Compound, Space group, Method, Result
Ti3Zn, #139, DFT (r2SCAN), per-atom electron population of the occupied Ti(3d) states 3.1; Ti 3d-band center vs. EF (occupied states) -1.05 eV; per-atom electron population of the occupied Zn(3d) states 9.9; Zn 3d-band center vs. EF (occupied states) -6.92 eV
HgS2Zn, #122, DFT (r2SCAN), per-atom electron population of the occupied Hg(5d) states 10; occupied Hg 5d band center relative to the valence band maximum -6.34 eV; per-atom electron population of the occupied Zn(3d) states 10; occupied Zn 3d band center relative to the valence band maximum -6.28 eV; per-atom electron population of the occupied S(3p) states 5.1; occupied S 3p band center relative to the valence band maximum -2.66 eV
IrU, #63, DFT (r2SCAN), per-atom electron population of the occupied U(6d) states 2.7; U 6d-band center vs. EF (occupied states) -3.07 eV; per-atom electron population of the occupied U(5f) states 2.9; U 5f-band center vs. EF (occupied states) -1.00 eV; per-atom electron population of the occupied Ir(5d) states 7.7; Ir 5d-band center vs. EF (occupied states) -3.26 eV
LaCu2Zn, Pnma, DFT (r2SCAN), per-atom electron population of the occupied Zn(3d) states 9.9; Zn 3d-band center vs. EF (occupied states) -7.36 eV
MnO24P6Sb2V3, #1, r2SCAN+U, per-atom electron population of the occupied Sb(5p) states 1.3; occupied Sb 5p band center relative to the valence band maximum -5.67 eV; per-atom electron population of the occupied P(3p) states 1.1; occupied P 3p band center relative to the valence band maximum -6.65 eV; per-atom electron population of the occupied O(2p) states 5.0; occupied O 2p band center relative to the valence band maximum -4.59 eV
MnTa4W, #123, DFT (r2SCAN), per-atom electron population of the occupied Ta(5d) states 4.0; Ta 5d-band center vs. EF (occupied states) -2.13 eV; per-atom electron population of the occupied W(5d) states 5.1; W 5d-band center vs. EF (occupied states) -2.11 eV; per-atom electron population of the occupied Mn(3d) states 5.9; Mn 3d-band center vs. EF (occupied states) -1.63 eV
Rb5O2Br, Cmcm, r2SCAN+rVV10, per-atom electron population of the occupied Rb(4p) states 6.0; occupied Rb 4p band center relative to the valence band maximum -11.31 eV; per-atom electron population of the occupied O(2p) states 5.4; occupied O 2p band center relative to the valence band maximum -0.34 eV; per-atom electron population of the occupied Br(4p) states 5.7; occupied Br 4p band center relative to the valence band maximum -3.99 eV
CoF9V2, #5, r2SCAN+U, per-atom electron population of the occupied Co(3d) states 7.1; Co 3d-band center vs. EF (occupied states) -3.04 eV; per-atom electron population of the occupied V(3d) states 2.8; V 3d-band center vs. EF (occupied states) -3.75 eV; per-atom electron population of the occupied F(2p) states 5.6; F 2p-band center vs. EF (occupied states) -5.12 eV
Cs2PbV2O7, R-3m, DFT (r2SCAN), per-atom electron population of the occupied V(3d) states 3.0; occupied V 3d band center relative to the valence band maximum -2.96 eV; per-atom electron population of the occupied O(2p) states 4.9; occupied O 2p band center relative to the valence band maximum -1.90 eV
B2CEuNi2, #139, DFT (r2SCAN), per-atom electron population of the occupied B(2p) states 2.5; B 2p-band center vs. EF (occupied states) -4.56 eV; per-atom electron population of the occupied C(2p) states 3.2; C 2p-band center vs. EF (occupied states) -4.53 eV
C18H17FN2O, P-1, r2SCAN+rVV10, per-atom electron population of the occupied N(2p) states 3.4; occupied N 2p band center relative to the valence band maximum -4.93 eV; per-atom electron population of the occupied F(2p) states 5.2; occupied F 2p band center relative to the valence band maximum -6.79 eV
C22H34Al2N2, P-1, r2SCAN+rVV10, per-atom electron population of the occupied C(2p) states 3.1; occupied C 2p band center relative to the valence band maximum -3.98 eV
C10H23NO4, #2, r2SCAN+rVV10, per-atom electron population of the occupied N(2p) states 2.4; occupied N 2p band center relative to the valence band maximum -6.07 eV
O6PrSbSr2, #14, DFT (r2SCAN), per-atom electron population of the occupied Pr(5d) states 1.3; occupied Pr 5d band center relative to the valence band maximum -2.13 eV; per-atom electron population of the occupied Sb(5s) states 0.7; occupied Sb 5s band center relative to the valence band maximum -6.93 eV; per-atom electron population of the occupied Sb(5p) states 1.1; occupied Sb 5p band center relative to the valence band maximum -3.75 eV
AcF6LiNi, #149, r2SCAN+U, per-atom electron population of the occupied F(2p) states 5.7; occupied F 2p band center relative to the valence band maximum -2.68 eV
Ge3In6La7Pt5, #174, DFT (r2SCAN), per-atom electron population of the occupied In(5s) states 1.2; In 5s-band center vs. EF (occupied states) -5.62 eV; per-atom electron population of the occupied In(5p) states 2.0; In 5p-band center vs. EF (occupied states) -2.43 eV; per-atom electron population of the occupied Ge(4s) states 1.3; Ge 4s-band center vs. EF (occupied states) -8.54 eV